According to PBE, from the Fermi surface, cubic LiIr$_{2}$Ga (space group Fm$\bar{3}$m, #225) has a mean plasma frequency of 8.00 eV.
At the an optimally tuned hybrid (PBE-based) level, delafossite copper gallium oxide (space group R$\bar{3}$m, #166) shows a tuned share of exact exchange at short range of 26.1 % and a spread of the Wannier function that it's tuned on of 0.97 Å².
According to r2SCAN meta-GGA, perovskite lanthanum yttrium oxide has a static dielectric constant of 40. In experiments on LaYO3 (Pnma), the static permittivity is 29 (film, La2O3 and Y2O3 combined 1:1).
At the r2SCAN+rVV10 level, tetragonal lutetium tantalate (space group I4$_{1}$/a, #88) shows a magnetic moment of 0.0 μB per atom.